Compound & Symmetry & Theory & Lowest ω_opt(Γ) (< 0 if imaginary) [cm⁻¹] \\
\hline
RhIn3 & Pnma & MACE-MPA-0 (machine-learned potential) & 43.49 \\